First-principles data

[r2SCAN+SOC] Ge4S3Se [I4/mmm]: heat of formation = -0.14 eV atom⁻¹
[r2SCAN meta-GGA] LaAuZnSb2 [P3m1]: crystal density = 7.684 g/cm^3, mean NN distance = 2.787 Å, unit-cell edge length a = 4.607 Å, cell parameter along the c axis = 7.581 Å, average Sb-site bond length (first coordination sphere) = 2.961 Å